{"compound": "gas-phase dissociative ionization e⁻ + NbCl4(NHMe) → NbCl4 + NHMe⁺ (rearranged) + 2 e⁻", "method": "PBE0-D3(BJ)//ωB97X-D3(BJ)", "remark": "not checked against measurements", "thermochemical threshold energy at 0 K [eV]": 8.63}
{"compound": "the gas-phase dissociative ionization e⁻ + ZnCl(OSiH3) → ZnCl + SiH3O⁺ (rearranged) + 2 e⁻", "method": "PBE0-D3(BJ)//ωB97X-D3(BJ)", "remark": "not checked against measurements", "thermochemical threshold energy at 0 K [eV]": 10.46}
{"compound": "the gas-phase dissociative ionization e⁻ + Ir(MeCp)(C2H4)2 → Ir(C2H4)2⁺ + MeCp + 2 e⁻", "method": "B2GP-PLYP-D3(BJ)//ωB97X-D3(BJ)", "remark": "not checked against measurements; a ground state's spin is unsure", "thermochemical threshold energy at 0 K [eV]": 11.47}
{"compound": "electron-impact fragmentation of Al(OAc)3 gas into the positive ion Al(OAc)2⁺ and the negative ion OAc⁻", "method": "B2GP-PLYP-D3(BJ)//ωB97X-D3(BJ)", "remark": "not checked against measurements", "thermochemical threshold energy at 0 K [eV]": 8.21}
{"compound": "the gas-phase dissociative electron attachment e⁻ + Ir(EtCp)(CO) → Ir(CO)⁻ + EtCp", "method": "ωB97M-V//ωB97X-D3(BJ)", "remark": "not checked against measurements; a ground state's spin is unsure", "thermochemical threshold energy at 0 K [eV]": 2.31}
{"compound": "gas-phase dissociative ionization e⁻ + GaCl2(OtBu) → GaCl2⁺ + OtBu + 2 e⁻", "method": "B2GP-PLYP-D3(BJ)//ωB97X-D3(BJ)", "remark": "not checked against measurements", "thermochemical threshold energy at 0 K [eV]": 11.98}
{"compound": "electron-induced ion-pair dissociation of gaseous RhCl(CO) into CO⁺ and RhCl⁻", "method": "B2GP-PLYP-D3(BJ)//ωB97X-D3(BJ)", "remark": "not checked against measurements; a ground state's spin is unsure", "thermochemical threshold energy at 0 K [eV]": 14.64}
{"compound": "the gas-phase dissociative ionization e⁻ + GeH2MeCl → GeH2Cl + CH3⁺ + 2 e⁻", "method": "r²SCAN-D4//ωB97X-D3(BJ)", "remark": "not checked against measurements", "thermochemical threshold energy at 0 K [eV]": 13.27}
{"compound": "gas-phase ion-pair formation e⁻ + Ga(tBu)3 → Ga(tBu)2⁻ + tBu⁺ + e⁻", "method": "PBE0-D3(BJ)//ωB97X-D3(BJ)", "remark": "not checked against measurements", "thermochemical threshold energy at 0 K [eV]": 8.02}
{"compound": "electron-induced dipolar dissociation of gaseous BHI into I⁻ and BH⁺", "method": "CCSD(T)//ωB97X-D3(BJ)", "remark": "not checked against measurements", "thermochemical threshold energy at 0 K [eV]": 9.50}
{"compound": "gas-phase ion-pair formation e⁻ + SH(NMe2) → S(NMe2)⁺ + H⁻ + e⁻", "method": "r²SCAN-D4//ωB97X-D3(BJ)", "remark": "not checked against measurements", "thermochemical threshold energy at 0 K [eV]": 9.91}
{"compound": "the gas-phase ion-pair formation e⁻ + SH(NMe2) → SH⁻ + NMe2⁺ + e⁻", "method": "CCSD(T)//ωB97X-D3(BJ)", "remark": "not checked against measurements; a ground state's spin is unsure; the ion is taken intact, though it has a lower isomer", "thermochemical threshold energy at 0 K [eV]": 9.21}
{"compound": "the gas-phase dissociative electron attachment e⁻ + (CF3)2CO → CF3C(O)CF2 + F⁻", "system": "parent molecule: hexafluoroacetone", "method": "r²SCAN-D4//ωB97X-D3(BJ)", "remark": "not checked against measurements", "thermochemical threshold energy at 0 K [eV]": 1.21}
{"compound": "dissociative ionization of gaseous ZrF2(OH)2 to ZrF2(OH)⁺ + OH + 2e⁻ by electron impact", "method": "CCSD(T)//ωB97X-D3(BJ)", "remark": "not checked against measurements", "thermochemical threshold energy at 0 K [eV]": 12.90}
{"compound": "gas-phase dissociative ionization e⁻ + SiEtCl2 → SiCl2⁺ + C2H5 + 2 e⁻", "method": "ωB97M-V//ωB97X-D3(BJ)", "remark": "not checked against measurements", "thermochemical threshold energy at 0 K [eV]": 11.38}
{"compound": "electron-induced dipolar dissociation of gaseous SiClBr3 into Br⁻ and SiClBr2⁺", "method": "r²SCAN-D4//ωB97X-D3(BJ)", "remark": "not checked against measurements", "thermochemical threshold energy at 0 K [eV]": 8.17}